Simulation summary

HSE06 hybrid DFT run on Zr2Ta3TiN6 in R32 finished: ΔEf = -1.48 eV atom⁻¹
HSE06 hybrid DFT run on ScZrSnC in P-3m1 (remark: without LO-TO splitting) finished: maximum zone-center phonon frequency (no LO-TO splitting) = 570 cm⁻¹
DFT (PBEsol) run on Cd2BaF6 in Immm finished: computed electronic band gap = 3.62 eV
MACE-MPA-0 (machine-learned potential) run on W3V in Immm finished: G_VRH = 120.8 GPa, Young's modulus E in the Hill approximation = 323.4 GPa, relative energy vs. the Fm-3m polymorph = 3.45 meV atom⁻¹, Poisson's ratio (Voigt–Reuss–Hill average) = 0.338, polycrystalline longitudinal elastic wave velocity vl = 5.538 km/s, aggregate shear-wave velocity VS = 2.738 km/s
SevenNet-0 (machine-learned potential) run on Cr2TiSiC4 in P3m1 (remark: doubtful: it relaxed to a cell whose proportions differ from the given one's by over 8%) finished: ΔEf = 0.01 eV atom⁻¹
PET-OMAD-S (machine-learned potential) run on RhNaKRbH6 in P3m1 finished: ΔEf = -0.36 eV atom⁻¹
AM05 run on Al3Ga2InSb6 in P3m1, +2% biaxial strain in the (11-20) plane finished: E_strained − E_unstrained = 6.772 meV atom⁻¹, mean biaxial stress (tension positive) = 1.825 GPa
DFT (PBEsol) run on CoCrNb in Imma, at 12 GPa (remark: without LO-TO splitting) finished: maximum zone-center phonon frequency (no LO-TO splitting) = 372 cm⁻¹
DFT (PBEsol) run on Ga4S4TeSe in Imm2 finished: G_VRH = 19.88 GPa, Young's modulus E in the Hill approximation = 48.26 GPa, maximum zone-centre vibrational frequency of the computational cell = 380.2 cm⁻¹, mixing energy relative to Ga2S2Te and Ga2S2Se in the I41md structure = 1.652 meV atom⁻¹, Poisson's ratio (Voigt–Reuss–Hill average) = 0.214, polycrystalline longitudinal elastic wave velocity vl = 3.641 km/s
DFT-LDA run on Ga2Cu3Y in Cmmm finished: average DOS within approximately ±0.2 eV of the Fermi level = 0.362 states/eV per atom
PET-OMat-S (machine-learned potential) run on Ba4CuPdO6 in C2/m finished: frequency of the lowest Γ-point optical mode (negative values denote imaginary frequencies) = 78.51 cm⁻¹
r2SCAN meta-GGA run on Sn5GeSi4C2 in Cm, -2% biaxial strain in the (001) plane finished: E_strained − E_unstrained = 11.08 meV atom⁻¹, mean biaxial stress (tension positive) = -4.201 GPa